According to transition-state theory on rev-vdW-DF2//r2SCAN+rVV10, the reaction MoO2Cl2 → MoOCl2* + O* at a full inhibitor layer of HCOOH (bound by HCOOH → CHO2* + ½ H2; 7.2 per nm²) on bare Mo(110) (1.54 nm² cell, gas at 10 Pa) (remark: not checked against measurements; from a constrained structure, not a true saddle; the adsorbed precursor is ionized, so this holds only at about one per cell; the product can fall back, so it assumes a further step that takes 1 s; with estimated vibrations) has a log10 of the net rate per site in s⁻¹, ignoring competing reactions (250 °C) of -11.5, a log10 of the net rate per site in s⁻¹, ignoring competing reactions (400 °C) of -12.2 and a log10 of the net rate per site in s⁻¹, ignoring competing reactions (550 °C) of -12.5. At the transition-state theory on optB88-vdW//r2SCAN+rVV10 level, the reaction O-[C2H6ClSi]* + MoCl5 → O-MoCl4* + [C2H6ClSi]Cl at a full inhibitor layer of dichlorodimethylsilane (bound by SiMe2Cl2 + H* → SiC2H6Cl* + HCl; 2.8 per nm²), less one molecule per cell, on amorphous SiO2 with 4.1×10¹⁴ OH/cm² (1.45 nm² slab cell, gas phase at 10 Pa) (remark: not checked against measurements; from a constrained structure, not a true saddle; one patch of a glass that a learned potential made; the slab has a lower form; the true top may be higher; with estimated vibrations) shows a log10 of the net rate per site in s⁻¹, ignoring competing reactions (250 °C) of -5.5, a log10 of the net rate per site in s⁻¹, ignoring competing reactions (400 °C) of -4.6 and a log10 of the net rate per site in s⁻¹, ignoring competing reactions (550 °C) of -3.9. At the transition-state theory on HSE06-D3(BJ)//r2SCAN+rVV10 level, the reaction O-H* + HfCp(OMe)3 → O-Hf(OMe)3* + CpH (HfCp(OMe)3 = (cyclopentadienyl)trimethoxohafnium) on amorphous Al2O3 with 7.2×10¹⁴ OH/cm² (1.11 nm² slab cell, gas phase at 10 Pa) (remark: r2SCAN+rVV10 missed its lab check on sticking probabilities; a higher saddle may lie on the way; a lower path may exist; crowded by its periodic images; one patch of a glass that a learned potential made; other bonds change too; the slab has a lower form; with estimated vibrations) shows a log10 of the net rate per site in s⁻¹, ignoring competing reactions (150 °C) of 1.0, a log10 of the net rate per site in s⁻¹, ignoring competing reactions (250 °C) of 2.4, a log10 of the net rate per site in s⁻¹, ignoring competing reactions (350 °C) of 1.2 and a log10 of the net rate per site in s⁻¹, ignoring competing reactions (450 °C) of 0.2. At the transition-state theory on r2SCAN+rVV10 level, the reaction N-H* + Mo(MeCp)(CO)2(NO) → N-Mo(CO)2(NO)* + MeCpH (Mo(MeCp)(CO)2(NO) = dicarbonyl(methylcyclopentadienyl)(nitrosyl)molybdenum) on amorphous Si3N4 with 4.3×10¹⁴ cm⁻² NH2 and 4.3×10¹⁴ cm⁻² NH (1.16 nm² slab cell, gas phase at 10 Pa) (remark: this method missed its lab check on sticking probabilities; its edge-sharing tetrahedra may be unusually reactive; one patch of a glass that a learned potential made; the slab has a lower form; with estimated vibrations) shows a log10 of the net rate per site in s⁻¹, ignoring competing reactions (150 °C) of -9.1, a log10 of the net rate per site in s⁻¹, ignoring competing reactions (250 °C) of -7.8, a log10 of the net rate per site in s⁻¹, ignoring competing reactions (350 °C) of -6.9 and a log10 of the net rate per site in s⁻¹, ignoring competing reactions (450 °C) of -6.2. According to transition-state theory on r2SCAN+rVV10, the reaction Ru(tmm)(CO)3 → Ru(tmm)(CO)2* + CO* (Ru(tmm)(CO)3 = tricarbonyl(trimethylenemethane)ruthenium) at a full inhibitor layer of trimethoxy(propyl)silane (bound by Si(nPr)(OMe)3 → SiC5H13O2* + CH2O* + ½ H2; 2.0 per nm²) on bare W(110) (1.48 nm² cell, gas at 10 Pa) (remark: not checked against measurements; a spectator ligand has slipped on or left its metal; from a constrained structure, not a true saddle; other bonds change too; the inhibitors move aside, over an unknown barrier; the product can fall back, so it assumes a further step that takes 1 s; the top may be a constrained point on the way into the layer; with estimated vibrations) has a log10 of the net rate per site in s⁻¹, ignoring competing reactions (150 °C) of -13.1, a log10 of the net rate per site in s⁻¹, ignoring competing reactions (250 °C) of -12.5 and a log10 of the net rate per site in s⁻¹, ignoring competing reactions (350 °C) of -13.1. According to transition-state theory on rev-vdW-DF2//r2SCAN+rVV10, the reaction [C5H6O2]H* + Ru(EtCp)(dmpd) → [C5H6O2]Ru(EtCp)* + Hdmpd (Ru(EtCp)(dmpd) = (2,4-dimethylpentadienyl)(ethylcyclopentadienyl)ruthenium) at a full inhibitor layer of acetylacetone (enol) (bound by Hacac → C5H7O2* + ½ H2; 2.5 per nm²) on bare Ru(0001) slab (1.57 nm² slab cell, gas phase at 10 Pa) (remark: not checked against measurements; from a constrained structure, not a true saddle; the top may be a constrained point on the way into the layer; with estimated vibrations) has a log10 of the net rate per site in s⁻¹, ignoring competing reactions (150 °C) of -15.7, a log10 of the net rate per site in s⁻¹, ignoring competing reactions (250 °C) of -12.9 and a log10 of the net rate per site in s⁻¹, ignoring competing reactions (350 °C) of -11.0. According to transition-state theory on r2SCAN+rVV10, the reaction MoCp2H2 → MoH(C5H5)2* + H* (MoCp2H2 = bis(cyclopentadienyl)dihydridomolybdenum) on hydroxylated m-ZrO2(-111) with 4.5 bridging OH/nm² (1.33 nm² slab cell, gas phase at 10 Pa) (remark: this method missed its lab check on sticking probabilities; includes a rearrangement of the surface; the product can fall back, so it assumes a further step that takes 1 s; with estimated vibrations) has a log10 of the net rate per site in s⁻¹, ignoring competing reactions (150 °C) of -17.4, a log10 of the net rate per site in s⁻¹, ignoring competing reactions (250 °C) of -14.2, a log10 of the net rate per site in s⁻¹, ignoring competing reactions (350 °C) of -12.9 and a log10 of the net rate per site in s⁻¹, ignoring competing reactions (450 °C) of -13.0. At the transition-state theory on rev-vdW-DF2//r2SCAN+rVV10 level, the reaction Si(nPr)Cl3 → SiC3H7Cl2* + Cl* (Si(nPr)Cl3 = trichloro(propyl)silane) on clean TiN (100) facet (1.16 nm² slab cell, gas phase at 10 Pa) (remark: this method missed its lab check on sticking probabilities; its electronic state is in doubt; with estimated vibrations) shows a log10 of the net rate per site in s⁻¹, ignoring competing reactions (150 °C) of -1.7, a log10 of the net rate per site in s⁻¹, ignoring competing reactions (250 °C) of 0.9, a log10 of the net rate per site in s⁻¹, ignoring competing reactions (350 °C) of 0.8 and a log10 of the net rate per site in s⁻¹, ignoring competing reactions (450 °C) of 0.3. According to transition-state theory on rev-vdW-DF2//r2SCAN+rVV10, the reaction Hf(NEtMe)4 → Hf(NEtMe)3* + NEtMe* (Hf(NEtMe)4 = tetrakis(ethylmethylamido)hafnium) at a full inhibitor layer of acetylacetone (enol) (bound by Hacac → C5H7O2* + ½ H2; 2.7 per nm²) on bare Cu(111) slab (1.48 nm² slab cell, gas phase at 10 Pa) (remark: not checked against measurements; a product has no bond to the surface, and might desorb; from a constrained structure, not a true saddle; includes a rearrangement of the surface; the inhibitors move aside, over an unknown barrier; the top may be a constrained point on the way into the layer; with estimated vibrations) has a log10 of the net rate per site in s⁻¹, ignoring competing reactions (150 °C) of -5.0, a log10 of the net rate per site in s⁻¹, ignoring competing reactions (250 °C) of -4.9 and a log10 of the net rate per site in s⁻¹, ignoring competing reactions (350 °C) of -4.9. At the transition-state theory on ωB97M-V//r2SCAN+rVV10 level, the reaction HfCl4 → HfCl3* + Cl* at a full inhibitor layer of butylamine (bound by BuNH2 + OH* → C4H10N* + H2O; 4.2 per nm²) on amorphous HfO2 with 6.7×10¹⁴ OH/cm² (1.19 nm² slab cell, gas phase at 10 Pa) (remark: not checked against measurements; from a constrained structure, not a true saddle; one patch of a glass that a learned potential made; other bonds change too; the product can fall back, so it assumes a further step that takes 1 s; with estimated vibrations) shows a log10 of the net rate per site in s⁻¹, ignoring competing reactions (150 °C) of 4.2, a log10 of the net rate per site in s⁻¹, ignoring competing reactions (250 °C) of 4.1 and a log10 of the net rate per site in s⁻¹, ignoring competing reactions (350 °C) of 4.0. According to transition-state theory on r2SCAN+rVV10, the reaction Ru(tmm)(CO)3 → Ru(tmm)(CO)2* + CO* (Ru(tmm)(CO)3 = tricarbonyl(trimethylenemethane)ruthenium) on bare Co(0001) slab (0.84 nm² slab cell, gas phase at 10 Pa) (remark: this method missed its lab check on sticking probabilities; the adsorbed molecule has a nearly broken bond; the product can fall back, so it assumes a further step that takes 1 s) has a log10 of the net rate per site in s⁻¹, ignoring competing reactions (150 °C) of 1.8, a log10 of the net rate per site in s⁻¹, ignoring competing reactions (250 °C) of 1.3, a log10 of the net rate per site in s⁻¹, ignoring competing reactions (350 °C) of 1.0 and a log10 of the net rate per site in s⁻¹, ignoring competing reactions (450 °C) of 0.7. At the transition-state theory on rev-vdW-DF2//r2SCAN+rVV10 level, the reaction O-H* + Hf(NMe2)4 → O-Hf(NMe2)3* + HNMe2 (Hf(NMe2)4 = tetrakis(dimethylamido)hafnium) on amorphous TiO2 with 4.1×10¹⁴ OH/cm² (1.46 nm² slab cell, gas phase at 10 Pa) (remark: this method missed its lab check on sticking probabilities; one patch of a glass that a learned potential made) shows a log10 of the net rate per site in s⁻¹, ignoring competing reactions (150 °C) of 4.1, a log10 of the net rate per site in s⁻¹, ignoring competing reactions (250 °C) of 4.1, a log10 of the net rate per site in s⁻¹, ignoring competing reactions (350 °C) of 4.0 and a log10 of the net rate per site in s⁻¹, ignoring competing reactions (450 °C) of 4.0. At the transition-state theory on optB88-vdW//r2SCAN+rVV10 level, the reaction Cl* + Si2H6 → SiH3* + SiH3Cl on Si0.5Ge0.5(100)-2×1 surface with one chlorine atom bonded to each end of every dimer (1.22 nm² slab cell, gas phase at 10 Pa) (remark: r2SCAN+rVV10 missed its lab check on sticking probabilities; a lower, reacted state exists; one random arrangement of the alloy; with estimated vibrations) shows a log10 of the net rate per site in s⁻¹, ignoring competing reactions (150 °C) of -16.5, a log10 of the net rate per site in s⁻¹, ignoring competing reactions (250 °C) of -13.3, a log10 of the net rate per site in s⁻¹, ignoring competing reactions (350 °C) of -11.0 and a log10 of the net rate per site in s⁻¹, ignoring competing reactions (450 °C) of -9.4. At the transition-state theory on r2SCAN+rVV10 level, the reaction HfI4 → HfI3* + I* on bare Pt(111) slab (1.07 nm² slab cell, gas phase at 10 Pa) (remark: this method missed its lab check on sticking probabilities; its electronic state is in doubt; the product can fall back, so it assumes a further step that takes 1 s) shows a log10 of the net rate per site in s⁻¹, ignoring competing reactions (150 °C) of 3.2, a log10 of the net rate per site in s⁻¹, ignoring competing reactions (250 °C) of 2.5, a log10 of the net rate per site in s⁻¹, ignoring competing reactions (350 °C) of 2.1 and a log10 of the net rate per site in s⁻¹, ignoring competing reactions (450 °C) of 1.8. According to transition-state theory on optB88-vdW//r2SCAN+rVV10, the reaction O-H* + CoCp(CO)2 → O-Co(CO)2* + CpH (CoCp(CO)2 = dicarbonyl(cyclopentadienyl)cobalt) on native copper oxide modeled as Cu2O(100) with 5.6 bridging OH nm⁻² (1.43 nm² slab cell, gas phase at 10 Pa) (remark: r2SCAN+rVV10 missed its lab check on sticking probabilities; a structure isn't fully relaxed; its electronic state is in doubt; with estimated vibrations) has a log10 of the net rate per site in s⁻¹, ignoring competing reactions (150 °C) of -9.2, a log10 of the net rate per site in s⁻¹, ignoring competing reactions (250 °C) of -7.7, a log10 of the net rate per site in s⁻¹, ignoring competing reactions (350 °C) of -6.6 and a log10 of the net rate per site in s⁻¹, ignoring competing reactions (450 °C) of -5.8.